pyrite-type SiO2 (Pa-3, no. 205) / DFT (r2SCAN) / density: 4.550 g/cm³ / mean distance to the nearest neighbour: 1.816 Å / lattice constant a: 4.443 Å / mean distance from the Si site to its 6 nearest neighbours: 1.816 Å; vs experiment: SiO2 (amorphous, fused quartz fiber): density = 2.2 g/cm³
BiCa2Br (R-3m, no. 166), uniaxial [0001] strain of -1% / DFT (r2SCAN) / energy relative to the unstrained cell: 0.291 meV/atom / uniaxial stress, positive in tension: -0.280 GPa
AlKSeS (C2, no. 5) / WC / formation energy: -1.25 eV per atom
Zn3PbSe2Te2 (Amm2, no. 38), constrained to the PbCd3Se2Te2 lattice / GW (G₀W₀@HSE06) / calculated smallest direct gap: 2.110 eV
Ga2ZnSe2S2 (C2, no. 5) / r2SCAN+D4 / formation energy: -0.85 eV per atom
Ti2HfBa3O9 (P-3m1, no. 164) / DFT (PBEsol) / bulk modulus: 176 GPa
MnAl (P4/mmm), at 5 GPa / rVV10 / density of states within about 0.2 eV of the Fermi level: 0.983 states/eV per atom / mean Fermi velocity: 2.804 10⁵ m/s / spin polarisation near the Fermi level: -81.65 % / largest spin moment on one atom: 1.781 μB; vs experiment: MnAl (τ, P4/mmm) at ambient pressure: ordered moment = 1.94 μB (for Mn)
CrB-type ZrSi, +2% biaxial strain parallel to (010) / DFT (r2SCAN) / lowest optical phonon at the zone centre (negative if imaginary): 144.2 cm⁻¹